First-principles data

| formula | space group | theory | result |
|---|---|---|---|
| monoclinic Y4MgFe | C2/m, No. 12 | r2SCAN | electronic density of states at the Fermi level N(EF) 0.96 per eV per atom |
| hexagonal Ba3Sr3As2P4 | P-62m, No. 189 | r²SCAN+rVV10 shifted to the HSE06 gap | long-wavelength refractive index 2.67; electronic contribution to the dielectric constant 7.12; n at 589 nm 3.23; long-wavelength birefringence 0.438; 589 nm birefringence 0.785; E_onset (direct absorption, α = 1/μm) 1.77 eV |
| Ba2SrWN4 | Pmn21 | r2SCAN | number of electrons in occupied 5p states per Ba atom 5.9; occupied Ba 5p band center relative to the valence band maximum -12.19 eV; number of electrons in occupied 5d states per W atom 3.8; occupied W 5d band center relative to the valence band maximum -3.30 eV; number of electrons in occupied 2p states per N atom 4.4; occupied N 2p band center relative to the valence band maximum -1.98 eV |
| tetragonal CuFeCrTe4 | P4122, No. 91 | r2SCAN | net magnetization 0.58 μB per atom |
| orthorhombic Y4Bi3As | Cmmm, No. 65 | HSE06 | computed band gap with SOC 0.00 eV |
| orthorhombic Fe3Cu | Cmmm, No. 65 | r2SCAN | electronic density of states at the Fermi level N(EF) 0.45 per eV per atom |
| rhombohedral Mg6In12Sn | R-3m, No. 166 | r2SCAN | intraband plasma frequency 5.10 eV; vF,rms 7.62 ×10⁵ m/s; product of electrical resistivity ρ and carrier mean free path λ 15.2 ×10⁻¹⁶ Ω m²; lowest Drude plasma frequency 4.90 eV; ħω_p (max) 5.20 eV; ρ0λ along the best axis 14.9 ×10⁻¹⁶ Ω m² |
| monoclinic Sr5Cu2Zn5 | C2/m, No. 12 | r2SCAN | Sr 4d contribution to N(EF) in states per eV per Sr atom 0.75; Cu 3d contribution to N(EF) in states per eV per Cu atom 0.055; Zn 3d contribution to N(EF) in states per eV per Zn atom 0.005 |